We ran ωB97M-V/SMD//B3LYP-D4 with 12 explicit outer waters on the aqueous half-reaction [Pd(OH)4(H2O)2] + 2 H⁺ + 2 e⁻ ⇌ [Pd(OH)2(H2O)2] + 2 H2O (remark: the method's mean absolute error on like measurements is 0.19 V) and found that its standard reduction potential on the SHE scale is 1.59 V.
When the aqueous half-reaction [RuO3(OH)(H2O)] + H⁺ + e⁻ ⇌ [RuO(OH)4] is calculated with ωB97M-V/C-PCM//B3LYP-D4 with no outer waters (remark: the same calculation in ωB97M-V/SMD missed its lab check), the standard reduction potential on the SHE scale is 2.04 V.
We ran PBE0-D3(BJ)/SMD//B3LYP-D4 with no outer waters and a literature proton hydration energy on the aqueous half-reaction [MnF(H2O)5]²⁺ + e⁻ ⇌ [MnF(H2O)5]⁺ (remark: the same calculation in ωB97M-V/SMD missed its lab check; the method's mean absolute error on like measurements is 0.38 V) and found that its standard reduction potential on the SHE scale is 1.50 V.
When the aqueous half-reaction [RuO4] + e⁻ ⇌ [RuO4]⁻ is calculated with LC-ωPBE-D3(BJ)/SMD//B3LYP-D4 with no outer waters and a literature proton hydration energy (remark: the same calculation in ωB97M-V/SMD missed its lab check; the method's mean absolute error on like measurements is 0.44 V), the standard reduction potential on the SHE scale is 1.36 V.
When the aqueous half-reaction [Ir(OH)5(H2O)]⁻ + H⁺ + e⁻ ⇌ [Ir(OH)4(H2O)2]⁻ is calculated with PBE0-D3(BJ)/SMD//B3LYP-D4 with no outer waters (remark: the same calculation in ωB97M-V/SMD missed its lab check; the method's mean absolute error on like measurements is 0.38 V), the standard reduction potential on the SHE scale is 0.15 V.
We ran r²SCAN-D4/SMD//B3LYP-D4 with no outer waters and a literature proton hydration energy on the aqueous half-reaction [MoO3F(H2O)]⁻ + H2O + e⁻ ⇌ [MoOF(OH)4]²⁻ (remark: the same calculation in ωB97M-V/SMD missed its lab check; the method's mean absolute error on like measurements is 0.26 V) and found that its standard reduction potential on the SHE scale is -1.35 V.
We ran r²SCAN-D4/SMD//B3LYP-D4 with 12 explicit outer waters on the aqueous half-reaction [Ir(OH)5(H2O)]⁻ + e⁻ ⇌ [Ir(OH)5(H2O)]²⁻ (remark: the method's mean absolute error on like measurements is 0.30 V) and found that its standard reduction potential on the SHE scale is -0.24 V.
We ran PBE0-D3(BJ)/SMD//B3LYP-D4 with no outer waters on the addition of one electron and one H⁺ to [Mn(OH)2(H2O)4]⁺ to give [Mn(OH)(H2O)5]⁺ in aqueous solution (remark: the same calculation in ωB97M-V/SMD missed its lab check; the method's mean absolute error on like measurements is 0.38 V) and found that its standard reduction potential on the SHE scale is 1.07 V.
When the aqueous half-reaction [AsO2(OH)2]⁻ + 2 H⁺ + 2 e⁻ ⇌ [AsO(OH)2]⁻ + H2O is calculated with LC-ωPBE-D3(BJ)/SMD//B3LYP-D4 with no outer waters (remark: the same calculation in ωB97M-V/SMD missed its lab check; the method's mean absolute error on like measurements is 0.44 V), the standard reduction potential on the SHE scale is 0.27 V.
We ran ωB97M-V/SMD//B3LYP-D4 with 12 explicit outer waters on the aqueous half-reaction [MoO3F2(H2O)]²⁻ + H⁺ + e⁻ ⇌ [MoOF2(OH)3]²⁻ (remark: the method's mean absolute error on like measurements is 0.19 V) and found that its standard reduction potential on the SHE scale is 0.19 V.
When the aqueous half-reaction [Ir(OH)4(H2O)2] + e⁻ ⇌ [Ir(OH)4(H2O)2]⁻ is calculated with PBE0-D3(BJ)/SMD//B3LYP-D4 with no outer waters and a literature proton hydration energy (remark: the same calculation in ωB97M-V/SMD missed its lab check; the method's mean absolute error on like measurements is 0.38 V), the standard reduction potential on the SHE scale is -0.26 V.
When the aqueous half-reaction [MoF(OH)3(H2O)2] + e⁻ ⇌ [MoF(OH)3(H2O)2]⁻ is calculated with ωB97M-V/SMD//B3LYP-D4 with no outer waters and a literature proton hydration energy (remark: this method missed its lab check; the method's mean absolute error on like measurements is 0.49 V), the standard reduction potential on the SHE scale is -0.84 V.
We ran PBE0-D3(BJ)/SMD//B3LYP-D4 with no outer waters and a literature proton hydration energy on the aqueous half-reaction [Ru(C3H4N2)(H2O)5]³⁺ + e⁻ ⇌ [Ru(C3H4N2)(H2O)5]²⁺ (ligand, in any protonation state: pyrazole) (remark: the same calculation in ωB97M-V/SMD missed its lab check; the method's mean absolute error on like measurements is 0.38 V) and found that its standard reduction potential on the SHE scale is 0.72 V.
When the aqueous half-reaction [RuO(H2O)5]²⁺ + e⁻ ⇌ [Ru(OH)2(H2O)4]⁺ is calculated with ωB97M-V/SMD//B3LYP-D4 with no outer waters and a literature proton hydration energy (remark: this method missed its lab check; the method's mean absolute error on like measurements is 0.49 V), the standard reduction potential on the SHE scale is 1.35 V.
We ran PBE0-D3(BJ)/SMD//B3LYP-D4 with 12 explicit outer waters on the aqueous half-reaction [Co(OH)3(H2O)3] + e⁻ ⇌ [Co(OH)3(H2O)2]⁻ + H2O (remark: the method's mean absolute error on like measurements is 0.19 V) and found that its standard reduction potential on the SHE scale is 1.20 V.
We ran r²SCAN-D4/SMD//B3LYP-D4 with no outer waters and a literature proton hydration energy on the aqueous half-reaction [Ru(SO4)(H2O)5]⁺ + e⁻ ⇌ [Ru(SO4)(H2O)5] (ligand, in any protonation state: sulfate) (remark: the same calculation in ωB97M-V/SMD missed its lab check; the method's mean absolute error on like measurements is 0.26 V; a structure keeps a stray imaginary mode) and found that its standard reduction potential on the SHE scale is -0.10 V.
We ran PBE0-D3(BJ)/SMD//B3LYP-D4 with 12 explicit outer waters on the aqueous half-reaction [MoO2Cl2(OH)(H2O)]⁻ + H⁺ + e⁻ ⇌ [MoOCl2(OH)2(H2O)]⁻ (remark: the method's mean absolute error on like measurements is 0.19 V) and found that its standard reduction potential on the SHE scale is 0.36 V.
We ran ωB97M-V/C-PCM//B3LYP-D4 with no outer waters on the aqueous half-reaction [Sn(C2O4)(OH)4]²⁻ + 2 H⁺ + 2 e⁻ ⇌ [Sn(C2O4)(OH)2]²⁻ + 2 H2O (ligand, in any protonation state: oxalate) (remark: the same calculation in ωB97M-V/SMD missed its lab check) and found that its standard reduction potential on the SHE scale is -0.03 V.
We ran PBE0-D3(BJ)/SMD//B3LYP-D4 with no outer waters and a literature proton hydration energy on the aqueous half-reaction [Cu(H2PO4)(H2O)5]⁺ + e⁻ ⇌ [Cu(H2PO4)(H2O)3] + 2 H2O (ligand, in any protonation state: phosphate) (remark: the same calculation in ωB97M-V/SMD missed its lab check; the method's mean absolute error on like measurements is 0.38 V) and found that its standard reduction potential on the SHE scale is 0.30 V.
When the aqueous half-reaction [SnF2(H2O)4]²⁺ + 2 e⁻ ⇌ [SnF2(H2O)] + 3 H2O is calculated with ωB97M-V/SMD//B3LYP-D4 with no outer waters and a literature proton hydration energy (remark: this method missed its lab check; the method's mean absolute error on like measurements is 0.49 V), the standard reduction potential on the SHE scale is 0.91 V.
When the aqueous half-reaction [Cu(H2O)6]²⁺ + e⁻ ⇌ [Cu(H2O)4]⁺ + 2 H2O is calculated with r²SCAN-D4/SMD//B3LYP-D4 with no outer waters and a literature proton hydration energy (remark: the same calculation in ωB97M-V/SMD missed its lab check; the method's mean absolute error on like measurements is 0.26 V), the standard reduction potential on the SHE scale is 0.31 V.
We ran LC-ωPBE-D3(BJ)/SMD//B3LYP-D4 with no outer waters on the aqueous half-reaction [CrO3F]⁻ + 2 H2O + 3 H⁺ + 3 e⁻ ⇌ [CrF(OH)3(H2O)2]⁻ (remark: the same calculation in ωB97M-V/SMD missed its lab check; the method's mean absolute error on like measurements is 0.44 V) and found that its standard reduction potential on the SHE scale is 1.04 V.
When the aqueous half-reaction [MoF3(OH)2(H2O)]⁻ + H⁺ + e⁻ ⇌ [MoF3(OH)(H2O)2]⁻ is calculated with r²SCAN-D4/SMD//B3LYP-D4 with no outer waters (remark: the same calculation in ωB97M-V/SMD missed its lab check; the method's mean absolute error on like measurements is 0.26 V), the standard reduction potential on the SHE scale is -0.76 V.
We ran r²SCAN-D4/SMD//B3LYP-D4 with 12 explicit outer waters on the aqueous half-reaction [Cu(C6H4O2)(H2O)2] + e⁻ ⇌ [Cu(C6H5O2)(OH)]⁻ + H2O (ligand, in any protonation state: catecholate) (remark: the method's mean absolute error on like measurements is 0.30 V; a ligand is largely a radical, so the oxidation state is only formal) and found that its standard reduction potential on the SHE scale is -0.42 V.
When the aqueous half-reaction [RuO4]⁻ + H2O + e⁻ ⇌ [RuO3(OH)2]²⁻ is calculated with ωB97M-V/C-PCM//B3LYP-D4 with no outer waters and a literature proton hydration energy (remark: the same calculation in ωB97M-V/SMD missed its lab check), the standard reduction potential on the SHE scale is 0.31 V.
We ran LC-ωPBE-D3(BJ)/SMD//B3LYP-D4 with no outer waters and a literature proton hydration energy on the aqueous half-reaction [MoF3(OH)(H2O)2] + e⁻ ⇌ [MoF3(OH)(H2O)2]⁻ (remark: the same calculation in ωB97M-V/SMD missed its lab check; the method's mean absolute error on like measurements is 0.44 V) and found that its standard reduction potential on the SHE scale is -0.59 V.
We ran LC-ωPBE-D3(BJ)/SMD//B3LYP-D4 with no outer waters and a literature proton hydration energy on the half-reaction [Ru(C3H2O4)(H2O)4]⁺(aq) + e⁻ → [Ru(C3H2O4)(H2O)4](aq) (ligand, in any protonation state: malonate) (remark: the same calculation in ωB97M-V/SMD missed its lab check; the method's mean absolute error on like measurements is 0.44 V) and found that its standard reduction potential on the SHE scale is 0.14 V.
When the aqueous half-reaction [Sn(C2O4)(OH)2(H2O)2] + 2 H⁺ + 2 e⁻ ⇌ [Sn(C2O4)(H2O)2] + 2 H2O (ligand, in any protonation state: oxalate) is calculated with PBE0-D3(BJ)/SMD//B3LYP-D4 with no outer waters (remark: the same calculation in ωB97M-V/SMD missed its lab check; the method's mean absolute error on like measurements is 0.38 V), the standard reduction potential on the SHE scale is 0.48 V.
When the aqueous half-reaction [MoOF3(OH)2]²⁻ + H⁺ + e⁻ ⇌ [MoF3(OH)3]²⁻ is calculated with PBE0-D3(BJ)/SMD//B3LYP-D4 with no outer waters (remark: the same calculation in ωB97M-V/SMD missed its lab check; the method's mean absolute error on like measurements is 0.38 V; a species may have a lower form), the standard reduction potential on the SHE scale is -0.40 V.
We ran ωB97M-V/SMD//B3LYP-D4 with 12 explicit outer waters on the aqueous half-reaction [MoO3F(H2O)2]⁻ + H⁺ + e⁻ ⇌ [MoOF(OH)3]⁻ + H2O (remark: the method's mean absolute error on like measurements is 0.19 V) and found that its standard reduction potential on the SHE scale is 0.17 V.
We ran ωB97M-V/C-PCM//B3LYP-D4 with no outer waters and a literature proton hydration energy on the aqueous half-reaction [Fe(CN)6]³⁻ + e⁻ ⇌ [Fe(CN)6]⁴⁻ (ligand, in any protonation state: cyanide) (remark: the same calculation in ωB97M-V/SMD missed its lab check; a species' energy may be somewhat high, as it was relaxed in another filling of its open shell) and found that its standard reduction potential on the SHE scale is -0.10 V.
When the half-reaction [Ni(OH)2(H2O)4]⁺(aq) + e⁻ → [Ni(OH)2(H2O)4](aq) is calculated with PBE0-D3(BJ)/SMD//B3LYP-D4 with 12 explicit outer waters (remark: the method's mean absolute error on like measurements is 0.19 V), the standard reduction potential on the SHE scale is 1.89 V.